Computed values

Q: What does GAM give for tetragonal SrAgZnGa2 intermetallic (space group I-4m2, No. 119)?
A: The E_form is -0.08 eV atom⁻¹.